At the r2SCAN+SOC level, the (010) surface of Cs2Pb2STe2 [C2/m] (13.1 Å film) (remark: doubtful: it includes the strain energy of another functional's geometry) shows an E_surf of 0.17 J/m2.
According to PBEsol, the (110) face of WTa3HfC5 [I4mm, no. 107] (8.9 Å film) has an E_surf of 1.66 J/m2.
According to HSEsol, the (11-20) face of Ga4InN2As3 [R3m, no. 160] (3.7 Å film) (remark: doubtful: it includes the strain energy of another functional's geometry) has an E_surf of 0.11 J/m2.
According to SevenNet-0 (machine-learned potential), the (100) face of Pd3W [Pmmn, no. 59] (9.0 Å film) has an E_surf of 1.98 J/m2.
According to PBEsol, the (101) face of Nb4BSi [P4/mcc, no. 124] (3.8 Å film) has an E_surf of 2.77 J/m2.
According to LDA, the (10-10) face of CuMgAs [P6_3mc, no. 186] (17.7 Å film) (remark: doubtful: it includes the strain energy of another functional's geometry) has an E_surf of 1.29 J/m2.
According to PET-OMat-S (machine-learned potential), the (110) surface of CaYRh2 [P4/mmm] (7.1 Å film) has an E_surf of 1.10 J/m2.
According to r2SCAN+rVV10, the (100) surface of RuRh3 [I4/mmm] (7.5 Å film) (remark: doubtful: it includes the strain energy of another functional's geometry) has an E_surf of 3.21 J/m2.
According to r2SCAN, the (11-20) face of VMoCr2N4 [P-6m2, no. 187] (5.5 Å film) has an E_surf of 2.70 J/m2.
According to LDA, the (100) face of Co3Si [Pmmn, no. 59] (4.0 Å film) (remark: doubtful: it includes the strain energy of another functional's geometry) has an E_surf of 3.05 J/m2.
At the r2SCAN+rVV10 level, the (010) face of manganese orthogermanate [Pbam, no. 55] (13.9 Å film) (remark: not the ground state) shows an E_surf of 1.41 J/m2.
According to MACE-MPA-0 (machine-learned potential), the (100) face of AgLaO [P4/nmm, no. 129] (12.0 Å film) has an E_surf of 0.66 J/m2.
According to HSE06, the (101) face of SnAu2Sr3 [P4/mmm, no. 123] (7.2 Å film) (remark: doubtful: it includes the strain energy of another functional's geometry) has an E_surf of 0.64 J/m2.
At the PET-OMat-S (machine-learned potential) level, the (110) face of Mo3Nb2Ti [P4/mmm, no. 123] (4.5 Å film) shows an E_surf of 2.28 J/m2.
According to r2SCAN+rVV10, the (001) face of SnZrO4 [C2/c, no. 15] (3.8 Å film) has an E_surf of 1.22 J/m2.
At the PBEsol level, the (100) face of AlGaBa [P4/nmm, no. 129] (8.9 Å film) shows an E_surf of 0.81 J/m2.
According to r2SCAN, the (11-20) face of BiCa2Sb [R3m, no. 160] (9.8 Å film) has an E_surf of 0.72 J/m2.
According to AM05, the (010) surface of Ni5Si [Cmmm] (20.4 Å film) (remark: doubtful: it includes the strain energy of another functional's geometry) has an E_surf of 2.86 J/m2.
According to PET-OMAD-S (machine-learned potential), the (110) face of Ga2AuPtLa [P4/nmm, no. 129] (8.7 Å film) has an E_surf of 0.98 J/m2.
At the HISS level, the (100) face of AlTaB [Cmcm, no. 63] (8.2 Å film) (remark: doubtful: it includes the strain energy of another functional's geometry) shows an E_surf of 3.35 J/m2.
According to PBEsol, the (110) face of Sn6Au3NiPd2 [C2/m, no. 12] (8.1 Å film) has an E_surf of 1.01 J/m2.
At the r2SCAN level, the (101) surface of MoNi4 [I4/m] (8.9 Å film) shows an E_surf of 3.00 J/m2.
According to PBEsol, the (100) face of Nb3Si2 [P4/mbm, no. 127] (6.7 Å film) has an E_surf of 2.78 J/m2.
At the PBEsol level, the (010) face of SnPbSTe [P2_1/m, no. 11] (10.8 Å film) shows an E_surf of 0.38 J/m2.
According to MACE-MPA-0 (machine-learned potential), the (11-20) surface of SrMgZn [P-6m2] (4.8 Å film) has an E_surf of 0.54 J/m2.
At the LDA level, the (311) face of L12 Cu3Au [Pm-3m, no. 221] (4.5 Å film) shows an E_surf of 2.23 J/m2.
According to PBEsol, the (100) face of AgPdF4 [C2/m, no. 12] (10.7 Å film) has an E_surf of 0.15 J/m2.
According to SevenNet-l3i5 (machine-learned potential), the (11-20) face of PdIr2Fe [R-3m, no. 166] (4.0 Å film) has an E_surf of 1.58 J/m2.
According to r2SCAN, the (100) face of In2CuAsSe2 [I-4m2, no. 119] (4.2 Å film) has an E_surf of 0.39 J/m2.
According to r2SCAN+D3(BJ), the (010) face of KCO2H [Cmcm, no. 63] (10.2 Å film) has an E_surf of 0.41 J/m2.
According to LDA, the (110) face of lithium aluminum selenide [I-42d, no. 122] (4.1 Å film) has an E_surf of 0.35 J/m2.
At the SevenNet-0 (machine-learned potential) level, the (110) face of InIr2W [P4/mmm, no. 123] (16.1 Å film) shows an E_surf of 1.37 J/m2.